Q: What does r2SCAN give for a neutral As antisite on the Mg site in tetragonal As2 Mg1 P4 Zn2 [P$\bar{4}$2m] (36-atom supercell, referenced to the pure elements)?
A: The defect formation enthalpy ΔH$_{f}$ is 1.8 eV.

Q: What does PBE give for a neutral O interstitial in MnP2O6 [P-31m] (27-atom cell, from the pure elements) (remark: doubtful: it includes the strain energy of another functional's geometry)?
A: The defect formation enthalpy ΔH$_{f}$ is 3.5 eV.

Task: estimate the r2SCAN result for a neutral missing P atom (next to 3 Ag and 6 Ca) in trigonal Ag3 As1 Ca3 P2 [P3] (27-atom supercell, referenced to the pure elements).
Answer: defect formation enthalpy ΔH$_{f}$ 3.7 eV

Task: estimate the PET-OMat-S (machine-learned potential) result for a neutral Sb antisite on the Ga site (site 4 of 4) in rhombohedral gallium aluminum antimonide Ga$_{4}$Al$_{3}$Sb$_{7}$ [R3m] (42-atom supercell, referenced to the pure elements).
Answer: defect formation enthalpy ΔH$_{f}$ 1.6 eV

Q: What does SevenNet-0 (machine-learned potential) give for a neutral Al vacancy (4-fold site) in GaAlO3 [Cm] (30-atom cell, from the pure elements)?
A: The defect formation enthalpy ΔH$_{f}$ is 12.0 eV.

Task: estimate the SevenNet-0 (machine-learned potential) result for a neutral Ga antisite on the In site (next to 3 As and 1 P) in rhombohedral As3 Ga2 In2 P1 [R3m] (32-atom supercell, referenced to the pure elements).
Answer: defect formation enthalpy ΔH$_{f}$ -0.3 eV

Q: What does PBE+D3(BJ) give for a neutral Br antisite on the Cl site (site 2 of 2) in monoclinic ordered KCl$_{0.6}$Br$_{0.4}$ [C2/m] (30-atom supercell, referenced to the pure elements) (remark: doubtful: it includes the strain energy of another functional's geometry)?
A: The defect formation enthalpy ΔH$_{f}$ is 0.2 eV.

Q: What does vdW-DF-cx give for a neutral Nb-on-Ge antisite in NbGe2 [P3212] (27-atom cell, Nb-rich) (remark: doubtful: it includes the strain energy of another functional's geometry)?
A: The defect formation enthalpy ΔH$_{f}$ is 1.0 eV.

Q: What does AM05 give for a neutral missing Si atom (next to 4 Sn) in trigonal Ge3 Si1 Sn2 [P3m1] (36-atom supercell, referenced to the pure elements) (remark: doubtful: it includes the strain energy of another functional's geometry)?
A: The defect formation enthalpy ΔH$_{f}$ is 1.0 eV.

Task: estimate the PBEsol result for a neutral Te antisite on the S site in rhombohedral Cu1 Ga1 S1 Te1 [R3m] (28-atom supercell, referenced to the pure elements).
Answer: defect formation enthalpy ΔH$_{f}$ 0.7 eV

Q: What does PBEsol+D3 give for a neutral I-on-Bi antisite in NaLaBiI [P4/mmm] (32-atom cell, from the pure elements) (remark: doubtful: it includes the strain energy of another functional's geometry)?
A: The defect formation enthalpy ΔH$_{f}$ is -1.0 eV.

Q: What does MACE-MPA-0 (machine-learned potential) give for a neutral Al vacancy (next to 4 P) in Al2GaP2As [P3m1] (24-atom cell, from the pure elements)?
A: The defect formation enthalpy ΔH$_{f}$ is 3.8 eV.

Q: What does PET-OMat-S (machine-learned potential) give for a neutral N vacancy in wurtzite AlN [P63mc] (48-atom cell, N-rich)?
A: The defect formation enthalpy ΔH$_{f}$ is 4.5 eV.

Task: estimate the MACE-MPA-0 (machine-learned potential) result for a neutral missing As atom (next to 2 Al and 2 In) in orthorhombic indium gallium aluminum arsenide InGaAlAs$_{3}$ [Imm2] (30-atom supercell, referenced to the pure elements).
Answer: defect formation enthalpy ΔH$_{f}$ 2.3 eV

Task: estimate the PBE result for a neutral Ti antisite on the Al site (next to 7 Al and 5 Ti) in monoclinic titanium trialuminide (TiAl$_{3}$) [C2/m] (24-atom supercell, Ti-rich conditions) (remark: doubtful: it includes the strain energy of another functional's geometry).
Answer: defect formation enthalpy ΔH$_{f}$ -0.2 eV

Q: What does PBEsol give for a neutral missing O atom (site 4 of 4) in monoclinic ordered Hf$_{0.5}$Ti$_{0.5}$O$_{2}$ [P2$_{1}$] (24-atom supercell, referenced to the pure elements)?
A: The defect formation enthalpy ΔH$_{f}$ is 5.2 eV.

Q: What does MACE-MPA-0 (machine-learned potential) give for neutral interstitial Cu in trigonal triniobium octachloride (Nb$_{3}$Cl$_{8}$) [P$\bar{3}$m1] (44-atom supercell, Cl-rich conditions) (remark: doubtful: it includes the strain energy of another functional's geometry)?
A: The defect formation enthalpy ΔH$_{f}$ is 1.8 eV.

Q: What does PET-OMAD-S (machine-learned potential) give for a neutral missing Sc atom in cubic perovskite ScRh$_{3}$B (40-atom supercell, referenced to the pure elements)?
A: The defect formation enthalpy ΔH$_{f}$ is 5.8 eV.

Q: What does MACE-MPA-0+D3(BJ) (machine-learned potential) give for a neutral Se vacancy in a sheet of GeSSe (36-atom cell, from the pure elements)?
A: The defect formation enthalpy ΔH$_{f}$ is 0.4 eV.

Task: estimate the PET-MAD-S 1.6 (machine-learned potential) result for a neutral Rh-on-Cu antisite (site 1 of 2) in RhPtCu6 [P-6m2] (24-atom cell, from the pure elements).
Answer: defect formation enthalpy ΔH$_{f}$ 0.3 eV

Task: estimate the PBE+D3(BJ) result for a neutral missing Te atom (site 3 of 3) in trigonal Hf4 S2 Se3 Te3 [P3m1] (36-atom supercell, referenced to the pure elements).
Answer: defect formation enthalpy ΔH$_{f}$ 2.7 eV

Q: What does optB88-vdW give for a neutral H interstitial in spinel CdGa2O4 [Fd-3m] (28-atom cell, from the pure elements) (remark: doubtful: it includes the strain energy of another functional's geometry)?
A: The defect formation enthalpy ΔH$_{f}$ is 1.8 eV.

Task: estimate the SevenNet-0+D3(BJ) (machine-learned potential) result for a neutral missing Mg atom (site 2 of 3) in rhombohedral magnesium zinc oxide Mg$_{3}$Zn$_{4}$O$_{7}$ [R3m] (42-atom supercell, referenced to the pure elements).
Answer: defect formation enthalpy ΔH$_{f}$ 8.5 eV

Task: estimate the PBEsol result for neutral interstitial C in rhombohedral ordered Hf$_{0.8}$Zr$_{0.2}$N [R$\bar{3}$m] (30-atom supercell, referenced to the pure elements).
Answer: defect formation enthalpy ΔH$_{f}$ 4.6 eV